First-principles data

Task: estimate the DFT-r2SCAN result for the 197Au Mössbauer spectrum of Ca5AuSi2 in I4/mcm, tetragonal.
Answer: Au quadrupole splitting -0.77 mm/s, gold electric field gradient (Vzz) -7.28 ×10²¹ V/m² and asymmetry parameter η of the Au EFG tensor 0.00

Task: estimate the DFT-r2SCAN result for the 193Ir Mössbauer spectrum of Zr2Ir2Ge in C2/c, monoclinic.
Answer: Ir quadrupole splitting 4.94 mm/s, iridium electric field gradient (Vzz) 29.1 ×10²¹ V/m² and asymmetry parameter η of the Ir EFG tensor 0.80

Task: estimate the DFT-r2SCAN result for the 193Ir Mössbauer spectrum of Ir2ZnSn2 in Immm.
Answer: Ir quadrupole splitting -2.38 mm/s, iridium electric field gradient (Vzz) -15.3 ×10²¹ V/m² and asymmetry parameter η of the Ir EFG tensor 0.21

Q: What does DFT-r2SCAN give for the 197Au Mössbauer spectrum of Zr3Ni8Au in P3m1?
A: The Au quadrupole splitting is -0.21 mm/s, the gold electric field gradient (Vzz) is -2.02 ×10²¹ V/m² and the asymmetry parameter η of the Au EFG tensor is 0.00.